First-principles data

1. Ba<sub>2</sub>LuBiO<sub>6</sub> (space group R-3): r²SCAN shifted to the HSE06 gap refractive index at long wavelengths 2.07, electronic permittivity 4.28, refractive index at 589 nm 2.13, birefringence at long wavelengths 0.011, birefringence at 589 nm 0.011, Abbe number 20
2. Ag<sub>2</sub>MgSbS<sub>4</sub> (space group I-4): HSE06 hybrid DFT calculated band gap 0.0 eV
3. Sr<sub>2</sub>Rh<sub>4</sub>AuSn<sub>3</sub> (space group P-4m2): r2SCAN meta-GGA plasma frequency 3.15 eV, rms Fermi velocity 4.51 ×10⁵ m/s, resistivity times mean free path 22.8 ×10⁻¹⁶ Ω m², lowest plasma frequency 2.34 eV, highest plasma frequency 3.48 eV, resistivity times mean free path along best axis 19.0 ×10⁻¹⁶ Ω m²
4. Sc<sub>2</sub>PTe (space group P6<sub>3</sub>/mmc): r2SCAN meta-GGA electrons per atom (filled shells, Te 5p) 4.6, band centre from the Fermi level (filled shells, Te 5p) -3.77 eV
5. Y3Zn3Ge2 (space group Cmcm): r2SCAN meta-GGA calculated band gap 0.0 eV
6. LiY6Al5 (space group Cmmm): r2SCAN meta-GGA states at the Fermi level 0.40 per eV per atom
7. Na2CuInF8 (space group P-1): r2SCAN meta-GGA volume 13 Å³/atom
8. CrTi<sub>2</sub>S<sub>4</sub> (space group C2/m): r2SCAN meta-GGA field gradient Vzz (Cr) -1.73 ×10²¹ V/m², field gradient's asymmetry (Cr) 0.14, quadrupole coupling size (Cr) 6.29 MHz, highest NQR line (Cr) 3.16 MHz, field gradient Vzz (Ti) -2.41 ×10²¹ V/m², field gradient's asymmetry (Ti) 0.21